When Na4SeS (space group P4/mmm) is calculated with optB88-vdW (remark: doubtful: it includes the strain energy of another functional's geometry), the ΔE_mix vs. Fm3̄m Na₂S and Fm3̄m Na₂Se is 1.565 meV/atom.